IrSbP [P21/c] (temperature: 1200, phases: crystal) was studied in r2SCAN meta-GGA, where its DFT-MD volume of the crystalline solid at 1200 K equals 19.12 Å³/atom.